Calculated properties

Formula; Symmetry; Case; Theory; Remark; Result
α-GaN; -; Fe(Ga)–B(Ga), in its lowest form at each charge; HSE06; not checked against measurements; "relaxation volume ΔV_rel of the -1 charge state, Fermi energy at the valence band edge -10.7 Å³; charge-state -1 relaxation volume, Fermi level pinned to the conduction band edge -16.8 Å³; sensitivity of the defect formation energy to biaxial tensile strain in the (001) plane, charge state -1, electron chemical potential at the VBM 215 meV/%; rate of change of the formation energy with uniaxial-stress tensile strain along [100], q = -1, Fermi energy at the valence band edge, lowest value over orientations 47 meV/%; maximum strain derivative of the defect formation energy over orientations, uniaxial tension along [100], charge state -1, Fermi level at the VBM 88 meV/%"
2H-MoTe2; -; Cr(Mo) center; HSE06; this charge state isn't settled; "d_min(Cr–Te), q = 0 2.68 angstrom; displacement of Cr from the lattice site in charge state 0 0.03 angstrom; d_min(Cr–Te), q = -1 2.67 angstrom; displacement of Cr from the lattice site in charge state -1 0.11 angstrom; d_min(Cr–Te), q = -2 2.67 angstrom; displacement of Cr from the lattice site in charge state -2 0.17 angstrom"
Zr(C2H5)Cl3* dissociation to Zr(C2H4)Cl3* + H* on the (110) face of Al-terminated D0₂₃ (ZrAl3-type) ZrAl3; -; -; rev-vdW-DF2; the barrier may be too low, as DFT didn't follow the whole path; "r(C···H) of the scissile bond in the transition structure 1.56 angstrom; magnitude of the TS imaginary frequency with the slab atoms held fixed 608 cm^-1; net charge on the adsorbate at the saddle point (Bader partitioning) -1.31 e; ΔZPE‡ (forward) -0.12 eV"
scission of the Si–O bond of Si(CF3)(OH)2-OSiH3, a cluster model of a low-κ film or a silane monolayer, by HF together with H3O⁺ in water; -; 3 further explicit waters, etchant at 1 mol/L, its parts already together, associative path; LC-ωPBE-D3(BJ)/SMD//B3LYP-D4; this method missed its lab check; "Gibbs free energy of the reactant complex relative to the separated reactants at 25 °C 25.2 kJ mol⁻¹; first transition-state free energy with respect to infinitely separated reactants (silicon–fluorine bond formation and hydrogen transfer, 25 °C) 44.2 kJ mol⁻¹; free energy of intermediate 1 (adduct) at 25 °C with respect to the separated reactants 27.8 kJ mol⁻¹; G_rel of intermediate 2 (adduct, 25 °C, reference: reactants at infinite separation) 33.1 kJ mol⁻¹; ΔG(separated reactants → Si-O cleavage TS3) at 25 °C 38.5 kJ mol⁻¹; G_rel of the product complex (25 °C, reference: infinitely separated reactants) 24.3 kJ mol⁻¹"
O vacancy in monoclinic HfO2(010) stack with TiN(001) electrodes and 7.5 extra O per nm²; -; 9.6 Å from the electrode's outer plane at interface 1, in the monoclinic HfO2, at a site bonded to 4 Hf, 9.4×10¹³ per cm²; LAK; one site in one model; "defect charge state with E_F aligned to the electrode Fermi level 1 e; Bader electrons gained by the electrode from the defect 0.37"
PtSSe over PtS2 (S, Pt and Se planes from the bottom up) under AbC AcB-to-AbC BaC sliding; -; sites lettered from the bottom, anions in capitals, strained to a common lattice; optB86b-vdW; not checked against measurements; "lattice parameter 3.582 angstrom; change in the electrostatic potential discontinuity, top-side minus bottom-side vacuum -203.0 mV; switchable vertical polarization in 2D (half the absolute difference in areal dipole density between the two states) 0.899 pC/m"
gaseous RuO4; -; name: ruthenium tetroxide; binary-encounter-Bethe (BEB) theory on G0W0 levels//ωB97X-D3(BJ); not checked against measurements; "total electron impact ionisation cross-section at 200 eV 8.83 Å²; total electron impact ionisation cross-section at 500 eV 5.65 Å²; total electron impact ionisation cross-section at 1000 eV 3.55 Å²"
SiO2/strained-Si0.75Ge0.25(110) (in-plane lattice constant of Si); -; "Si dangling bond (backed by two O and one Si) with added F (charge 0; 1.7 Å into the amorphous SiO2 from the interface; nearest its centre are F at 0.8 Å, Si at 0.8 Å and O at 2.0 Å) in a stack"; PBEsol on HSE06 geometries; "atoms' shifts narrowly missed their lab check; one small model of the interface"; "defect-induced initial-state Si 2p core-level shift for one atom 0.8 Å from the defect center 0.58 eV; defect-induced O 1s core-level binding energy shift (initial-state approximation, mean of 2 atoms at 2.0 Å from the defect centre) 0.12 eV; defect-induced initial-state Si 2p core-level shift for one atom 2.6 Å from the defect center 0.10 eV; defect-induced initial-state O 1s binding-energy shift for one atom 3.2 Å from the defect center (lower-valued of 2 site types at that distance) -0.14 eV; initial-state O 1s BE shift due to the defect for the atom with the higher of 2 distinct values 3.2 Å from its center -0.04 eV; mean defect-induced chemical shift of the silicon 2p binding energy (initial state, 2 atoms, lower-valued of 2 environments at 3.5 Å from the defect centre) 0.02 eV"
ordered Ga0.25Al0.75P; P-43m; K(Al) center, an ordered alloy; r2SCAN with HSE06 band edges; -; "(+1/0) donor level above the valence band 0.63 eV; donor ionization energy (+1/0) 1.67 eV"
surface reaction MoO2Br2(ads) + B(ads) → MoO2Br(ads) + BBr(ads) on Mo(321) bearing 16.2 preadsorbed B per nm²; -; 1.11 nm² cell; harmonic transition-state theory on optB88-vdW//rev-vdW-DF2; "the same calculation in rev-vdW-DF2 missed its lab check on clean surfaces' barriers; it may split as it lands; the search may have missed a lower arrangement of the layer; may be too fast, as any rise to the separated fragments isn't counted"; "log10 of the forward reaction rate per site in s⁻¹ at unit coverages and 200 °C 2.5; log10 of the forward reaction rate per site in s⁻¹ at unit coverages and 300 °C 4.4; log10 of the forward reaction rate per site in s⁻¹ at unit coverages and 400 °C 5.8"
hydroxylated MgO(111) (13.1 bridging OH/nm²) after OH → Cl exchange at 9.8 sites per nm²; -; 0.92 nm² cell; r2SCAN+rVV10; a rebuilt layer, which a real surface needn't reach; "⟨q_Bader⟩ before modification, lifted surface Mg bonded to 3 added Cl 1.75 e; ⟨q_Bader⟩ after modification, lifted surface Mg bonded to 3 added Cl 1.73 e; average length of the intact Mg–O back bonds before surface modification (lifted surface Mg bonded to 3 added Cl) 2.015 angstrom; average length of the remaining back bonds to O on the modified surface, for lifted surface Mg binding 3 added Cl 1.928 angstrom"
TiSi; Pnma; Ge migration by the vacancy mechanism, on Si's site, paired with a vacancy of Si, axes b < c < a, rich limits set by the pure elements or spontaneous vacancies, ignoring other compounds; optB86b-vdW on r2SCAN geometries; "the same calculation in r2SCAN missed its lab check; diffusion in real samples may be far faster"; "activation energy of diffusion with equilibrium vacancies, Ti-rich 4.00 eV; activation energy of diffusion with equilibrium vacancies, Si-rich 5.54 eV"
amorphous Ga-Zn oxide (Ga:Zn = 1:2); -; "O atom (bonded to 4 Zn; 3.85 Å from the defect) at an O vacancy (charge 0; the missing O was bonded to 2 Ga and 2 Zn; nearest metals Ga at 1.5 Å, Zn at 1.5 Å, Ga at 1.9 Å, Zn at 2.9 Å and Ga at 3.5 Å)"; LAK on r2SCAN geometries; "such values missed their lab check; a learned potential made the glass; the sign means little, as η is near 1"; C_Q(¹⁷O) 1.23 MHz
interstitial hydrogen close to the interface between pseudomorphic In0.5Ga0.5P and GaAs(001); -; 4.2 Å into the GaAs from interface 1, bonded to 1 As + 1 Ga at charge +1, bonded to 1 Ga at charge -1, Fermi level at the VBM of GaAs, against H2 molecules; r2SCAN; "one site in one model; not checked against measurements"; "ΔE_f, charge state +1 0.98 eV; ΔE_f, charge state 0 1.91 eV; ΔE_f, charge state -1 2.18 eV"
Al2O3 on a 4H-SiC(0001) substrate; -; "O atom (bonded to 3 Al at 1.74 to 1.92 Å; 2.2 Å from the defect's centre; 5.0 Å into the amorphous Al2O3 from the interface at the Si face (0001) of 4H-SiC) at an O vacancy (charge +2; 5.3 Å into the amorphous Al2O3 from the interface at the C face (000-1) of 4H-SiC) in a stack"; HSE06 ΔSCF; "atoms' shifts narrowly missed their lab check; one small model of the interface; includes a wider rearrangement of the stack; not converged with the cell's size"; ΔBE (O 1s, same atom, with defect minus without) 0.86 eV
gas-phase ligand exchange SiCl(CH3)3 + SiCl(CH3)3 → SiCl2(CH3)2 + Si(CH3)4; -; -; ωB97M-V on a saddle from the learned potential OrbMol-v2; "not checked against measurements; DFT didn't confirm this saddle"; transition-state energy without ZPE or thermal corrections vs. the free reactants (singlet route, step 2 of 2) 209.4 kJ mol⁻¹
interstitial oxygen near the interface between amorphous HfO2 and the underlying amorphous SiO2; -; 3.4 Å into the amorphous HfO2 from interface 2, bonded to 2 O at charge +2, bonded to 4 Hf at charge -2; HSE06; one site in one model; "total spin magnetization in charge state 0 0.00 μ_B; shortest bond distance from the O atom, to a neighboring O, charge state 0 1.448 angstrom; IAO charge on the oxygen atom (q = 0) -0.40 e"
Al replacing one Sn atom in isolated 1L puckered SnSe; -; -; rev-vdW-DF2; not checked against measurements; formation energy in charge state 0, referenced to the fcc Al and α-Sn elemental phases 0.07 eV
reaction Al(CH3)2Cl2* + RuCl3* → Ru(CH3)Cl3* + Al(CH3)Cl2* on the Al/Ru-terminated RuAl(110) surface; -; -; harmonic transition-state theory on rev-vdW-DF2; "this method missed its lab check on barriers; close to its periodic image, so may depend on the cell's size; only an estimate, as no saddle converged"; log10 of the reverse reaction rate per site in s⁻¹ at unit coverages and 300 °C 3.7
Ru at the coincidence interface of Cu(111) with two sheets of 2H-MoS2; -; one solute atom per 1.04 nm², matched at 19:12 surface cells, rotated by 6.6°, MoS2 strained by -0.2% and -0.2%; r2SCAN+rVV10; "the same calculation in r2SCAN missed its lab check; an idealized interface, with no sites tried inside the MoS2; includes a transfer of charge that parted faces wouldn't have"; "Rice-Wang change in work of separation per solute atom, solute on the MoS2 fracture surface (negative if embrittling) 3.30 eV; shift in the work of separation per unit interface area due to segregation, for cleavage leaving the solute on MoS2 0.51 J/m2"
SiMe3(NMe2) adsorbed on hydroxylated monoclinic ZrO2(-111), with 2.3 terminal OH, 2.3 bridging OH and 2.3 H2O per nm²; -; coverage 0.75 per nm², intact; r2SCAN+rVV10; not checked against measurements; energy of adsorption, negative when adsorption is favorable -0.85 eV
amorphous HfO2 with 6.7 OH per nm², then modified (added HCl: 0.8 per nm²); -; recoil ejection of HfCl from the surface, kick along the outward normal to the group HfCl as a whole, which has 6 Hf-O bonds to the surface and whose Hf lies 3.26 Å below the highest atom, 1.19 nm² cell at 0 K, one trajectory after a recoil of 20.41 eV, the departing fragment being the kicked atoms with any ligands that hung on them, less any that have broken away; r2SCAN molecular dynamics; "may be off, as the trajectory didn't conserve energy well; a learned potential made the glass"; "total on-site magnetic moment of the departing fragment's atoms at 13.3 fs 0.00 μ_B; total on-site magnetic moment of the departing fragment's atoms at 25.3 fs 0.00 μ_B; total on-site magnetic moment of the departing fragment's atoms at 41.8 fs 0.00 μ_B; total on-site magnetic moment of the departing fragment's atoms at 59.8 fs 0.00 μ_B; total on-site magnetic moment of the departing fragment's atoms at 79.3 fs 0.00 μ_B; total on-site magnetic moment of the departing fragment's atoms at 101.8 fs 0.00 μ_B"
N vacancy near the Si3N4/GaN interface, polar faces of GaN; -; 0.8 Å into the GaN from interface 2, the N face, (000-1), of GaN against Si3N4, at a site bonded to 3 Ga + 1 Si; HSE06; "one site in one model; this method missed its lab check"; isotropic 69Ga hyperfine splitting constant of the atom bearing the most spin density, in the -2 charge state 1837.2 MHz
Ir atom dissolved interstitially in amorphous Sc2O3; -; charge +1, mean over cells' lowest sites; r2SCAN; a learned potential made the glass; "Bader charge on the Ir atom 0.41 e; total magnetization 0.0 μ_B"
missing oxygen atom with 2 added hydrogen atoms near the monolayer-WSe2/amorphous-Al2O3 interface; -; 1.7 Å into the amorphous Al2O3 from interface 1; r2SCAN+rVV10; "one site in one model; includes a wider rearrangement of the stack; the same calculation in HSE06 missed its lab check"; thermodynamic charge transition level ε(+2/0) relative to the valence band maximum of monolayer WSe2 0.51 eV
ordered Hf0.5Zr0.5O2; Pc; Pt(Hf) center, polar orthorhombic phase, Hf and Zr in alternate (001) planes, charge -1, spin 1/2, about C1 symmetry, nucleus: O with 2 Zr at 2.06 to 2.16 Å and 1 Hf at 2.10 Å, 2.63 Å from the atom with the most spin; HSE06; -; "smallest-magnitude principal value of the ¹⁷O hyperfine tensor -18.8 MHz; ¹⁷O A-tensor eigenvalue of intermediate magnitude -18.9 MHz; ¹⁷O HFC principal value A_ii (greatest in magnitude) -39.2 MHz; core-polarisation term of the isotropic ¹⁷O HFCC 5.18 MHz"
quartz (SiO2); P3_221; S(O)–F(O), charge 0, spin 1/2, about C1 symmetry, nucleus: O with 2 Si at 1.62 Å, 3.3 Å from the atom with the most spin; HSE06; this charge is never the stable one; N_p↑ − N_p↓ in the atom's PAW sphere 0.004 electrons
H-terminated Si0.5Ge0.5(100)-(2×1) with one H per dimer atom; -; etch step (*Ge)2(*SiH)Ge• + HCl(g) → (*Ge)2(*SiH)GeCl + H(g) (the dangling bond taking Cl from HCl), 1.22 nm² cell; transition-state theory on RPBE//r2SCAN+rVV10; "r2SCAN+rVV10 missed its lab check on barriers; one random arrangement of the alloy; semilocal DFT tends to lower or remove radicals' barriers"; "log base 10 of the number of barrier crossings per second per open site from the gas at 25 °C and 1 Torr -13.5; log base 10 of the number of barrier crossings per second per open site from the gas at 250 °C and 1 Torr -5.8; log base 10 of the number of barrier crossings per second per open site from the gas at 600 °C and 1 Torr -1.5"
5-coordinated surface site of FeF3 (01-12); -; top Fe atom (originally bonded to 5 F) carrying 2 CH3 (the surface has 2 F fewer), 1.33 nm² cell; r2SCAN+rVV10; "a state may be metastable; its electronic state is in doubt"; "QTAIM charge of the Fe atom 1.75 e; total ligand charge from Bader analysis -0.10 e; Δz(Fe), outward positive 0.33 angstrom; d_min(Fe–surface) 1.92 angstrom; number of unbroken bonds between the Fe atom and the surface 4"
wurtzite ZnO(10-10), fluorinated, F coverage 11.9 nm⁻²; -; etch step HF(g) → F (on 3 Zn) + H (on 1 O), with the surface's O-Zn parted (HF splitting its H-F bond, starting over Zn and O), 1.34 nm² cell; RPBE//r2SCAN+rVV10; "not checked against measurements; the surface is metastable, as it has a lower form"; "adsorption energy ΔE_ads of the unreacted species (more negative = more strongly bound) 0.06 eV; ΔE_rxn from isolated reactants to product -0.12 eV"
amorphous In-Ga-Zn-O (In:Ga:Zn = 2:1:1); -; "In atom (neighbours O at 2.12, 2.18, 2.21 and 2.31 Å; H at 1.74 Å; nearest metal Ga at 3.02 Å; 1.74 Å from the defect) at an O vacancy with one H 2.1 Å away (charge -1; as H on metal; the missing O was bonded to 2 In and 1 Ga; the metals nearest to the vacant site are Ga at 1.5 Å, In at 1.7 Å, In at 2.3 Å, Ga at 3.8 Å and In at 3.9 Å)"; LAK on r2SCAN geometries; "such values missed their lab check, which had only other elements; a learned potential made the glass; metals trap two of the electrons, and in HSE06 such forms are almost never as stable as charge +1"; "indium-115 quadrupolar coupling C_Q -393 MHz; quadrupole asymmetry parameter η 0.32"
wurtzite AlN; -; Co(i) center, charge +1, 2 unpaired electrons, no free-carrier scattering, 1e20 defects/cm³, averaged over directions; r2SCAN + T-matrix and Boltzmann transport; "this method missed its lab check on dopants that give free carriers; the defect's scattering is probably a little low; leaves out scattering by the defect's spin or reorientation"; LTC at 300 K with the defect modelled as massless and altering only the interatomic force constants 237 W m-1 K-1